First-principles data

Calculations on Ca₂GaSi₃ (No. 160) with PBEsol yield a line resistivity at 8 nm linewidth and 300 K (square cross-section) of 72.4 μΩ-cm.
Calculations on YAg2In (Fm-3m) with PBEsol yield a line resistivity at 8 nm linewidth and 300 K (square cross-section) of 34.8 μΩ-cm.